DFT results

We ran BEEF-vdW on rev-vdW-DF2 geometries on an ordered monolayer of the thiol C12H26S (R-SH → RS* + ½ H2, R = dodecyl) on (110) face of bare molybdenum (remark: not checked against measurements; a small difference, which magnifies errors) and found that its ΔE per added molecule (3.58 → 4.09 molecules/nm², ΔE < 0 favorable) is -2.2 eV and its ΔE per added molecule (4.09 → 4.77 molecules/nm², ΔE < 0 favorable) is -2.7 eV.
We ran B2GP-PLYP-D3(BJ)//ωB97X-D3(BJ) on the gas-phase dissociative ionization e⁻ + InMe(tBu) → In(tBu) + CH3⁺ + 2 e⁻ (remark: not checked against measurements) and found that its thermochemical reaction threshold ΔE(0 K) is 10.84 eV.
When an In atom (neighbours O at 2.04, 2.04, 2.14, 2.15 and 2.31 Å; nearest metal Ga at 2.84 Å; 2.7 Å from the defect) at interstitial H (charge +1; as a hydroxyl; nearest metals Ga at 2.4 Å, Ga at 2.6 Å, In at 2.7 Å, In at 2.8 Å and In at 2.8 Å) in amorphous InGaZnO4 is calculated with LAK on r²SCAN geometries (remark: such values missed their lab check, which had only other elements; a learned potential made the glass), the ¹¹⁵In NMR quadrupolar coupling parameter C_Q is 226 MHz and the electric-field-gradient (EFG) asymmetry η is 0.65.
When Ti migration by the interstitial mechanism in monoclinic HfO2 [P21/c] (path: the lowest for long-range travel along one line, charge +4) is calculated with PBEsol (remark: a rival form or path lies close; not checked against measurements), the migration volume (positive if pressure raises the barrier) is 8.6 Å3, the dE_m/dε for in-plane biaxial strain, (001) plane (ε > 0 in tension) is -35 meV/% and the dE_m/dε (uniaxial stress ∥ [100], tensile ε > 0) is -76 meV/%.
We ran ωB97M-V//ωB97X-D3(BJ) on the reaction HfF₂(OH)₂(g) + e⁻ → HfF₂(OH)⁺(g) + OH⁻(g) + e⁻ (remark: not checked against measurements) and found that its thermochemical reaction threshold ΔE(0 K) is 11.46 eV.
We ran ωB97M-V//ωB97X-D3(BJ) on gaseous MoFCl⁻ (sextet, anion of: chlorofluoromolybdenum) and found that its change in electronic energy from sextet to quartet is 0.46 eV.
When CH₃CH(CH₃)N* dissociation to CH₃C(CH₃)N* + H* on the NiSi(111) surface exposing both Ni and Si is calculated with harmonic transition-state theory on optB88-vdW//rev-vdW-DF2 (remark: the same calculation in rev-vdW-DF2 missed its lab check on barriers), the log₁₀ of the forward rate constant kf (s⁻¹) at 200 °C is 8.3, the log₁₀ of the forward rate constant kf (s⁻¹) at 300 °C is 9.0, the log₁₀ of the forward rate constant kf (s⁻¹) at 400 °C is 9.6 and the log10(k_rev/s⁻¹) at 300 °C, per site at unit coverages is 8.1.
We ran RPBE-D3//r²SCAN+rVV10 on CF2 adsorbed on fluorinated rutile SnO2(110), with 4.7 terminal F and 4.7 bridging F per nm² (coverage 0.78 per nm², intact) (remark: not checked against measurements; depends on the slab's thickness; at best metastable, as a reacted form is lower in r2SCAN+rVV10; a bond of the surface opens) and found that its ΔE_ads (negative means binding) is -0.38 eV.
We ran r²SCAN+rVV10 on the reaction MoOCl4 → MoOCl3* + Cl* at a full inhibitor layer of acetic acid (bound by AcOH → C2H3O2* + ½ H2; 7.4 per nm²) on bare tungsten(110) (1.48 nm² cell) (remark: not checked against measurements; the inhibitors move aside, over an unknown barrier; the top may be a constrained point on the way into the layer) and found that its ETS relative to the separated reactants is 0.27 eV.
We ran LDA on Sb-substituted polar orthorhombic Hf₀.₅Zr₀.₅O₂ with Sb on 12.5% of cation sites and 3.12% of the O sites vacant to compensate it (stress-free, one quasi-random Hf14Zr14Sb4O62 cell, single domain, axis 1 the long one and 3 along the polarization as counted from fluorite) (remark: not checked against measurements; uncertain, as one strain is very soft) and found that its piezoelectric coefficient d31 is -2.2 pm/V, its piezoelectric coefficient d32 is -2.5 pm/V, its piezoelectric coefficient d15 is -5.6 pm/V and its piezoelectric coefficient d24 is 9.6 pm/V.
When an O atom (bonded to 1 Al at 1.84 Å and 2 Hf at 2.01 to 2.15 Å; bonded to the added Al; 4.4 Å into the amorphous HfO2 from the electrode's outer plane) at Al on N's site (2.6 Å into the amorphous HfO2 from the electrode's outer plane) in a stack of amorphous HfO2 between TiN(001) electrodes is calculated with r²SCAN ΔSCF (remark: atoms' shifts narrowly missed their lab check; one small model of the interface; the stack has a lower, rebuilt form; includes a wider rearrangement of the stack; atoms move off their sites; the oxide's binding energies are probably too high), the binding energy of the oxygen 1s core level from the Fermi energy, calibrated using one experimental line is 531.96 eV.
When Si substituting for Ru at the Σ7 (321)[-111] symmetric tilt grain boundary in CsCl-type RuAl (one solute atom per 1.00 nm²) is calculated with r2SCAN (remark: not checked against measurements), the segregation energy at the most stable site, relative to a substitutional site in bulk RuAl (negative = favorable segregation) is -1.16 eV.